First-principles data

With r²SCAN, we obtain for an O atom (bonded to 1 In and 3 Zn; 2.69 Å from the defect) at an O vacancy holding two H (charge +2; as one H on metal and a hydroxyl; the missing O was bonded to 2 In, 1 Ga and 1 Zn; nearest metals Ga at 1.7 Å, Zn at 2.2 Å, In at 2.3 Å, In at 2.3 Å and In at 3.7 Å) in amorphous InGaZnO4 (cooled at 270 K/ps) (remark: such values missed their lab check; a learned potential made the glass) a quadrupole coupling C_Q of ¹⁷O of 3.04 MHz and a field-gradient asymmetry η of 0.17.

Calculations on dichlorobis(cyclopentadienyl)hafnium adsorbed on a full inhibitor layer of (dimethylamino)trimethylsilane (bound by SiMe3(NMe2) + H* → SiC3H9* + C2H7N; 2.8 per nm²) on amorphous SiO<sub>2</sub> surface with an OH density of 4.1 nm⁻² (A = 1.45 nm² per cell) with rev-vdW-DF2//r2SCAN+rVV10 (remark: not checked against measurements; one patch of a glass that a learned potential made; the slab has a lower form) yield a molecular adsorption energy (negative if bound) of -0.55 eV.